Calculated properties

Within DFT-HSE06, a (11-20)-oriented surface of ScCaB4 [P6/mmm] (4.8 Å film) is found to have a theoretical band gap E_g of 0.00 eV.
Within SCAN+rVV10, the (10-10) surface of Pb2SnS2Te [P-3m1] (3.7 Å film) (remark: doubtful: the cell's symmetry or starting geometry may have kept it from a lower structure) is found to have a theoretical band gap E_g of 0.31 eV.